LaPrAl2O6 (#155) by r2SCAN -> shear strain at the peak stress 19 %, ideal shear strength of the (001) planes along a 19.6 GPa
TaNb3Be4B4 (#101) by r2SCAN -> shear strain at the peak stress 28 %, ideal shear strength of the (001) planes along a 43.0 GPa